wurtzite ZnO in #186, As(O), charge +1, spin 1, about C1 symmetry, nucleus: Zn with 3 O at 1.92 Å and 1 As at 2.47 Å, 2.47 Å from the atom with the most spin; PBEsol on HSE06 geometries; eQV_zz/h (⁶⁷Zn): 44.8 MHz; spin-up minus spin-down electron count in the atom's Voronoi cell: 0.116 electrons
indium gallium zinc oxide InGaZnO4 in #10, Zn(Ga), Ga and Zn ordered in rows, charge 0, spin 1/2, about Cs symmetry, nucleus: Zn with 4 O at 1.94 to 1.98 Å, part of the defect, 2.52 Å from the atom with the most spin; r²SCAN on HSE06 geometries; eQV_zz/h (⁶⁷Zn): 8.33 MHz; spin-up minus spin-down electron count in the atom's Voronoi cell: 0.028 electrons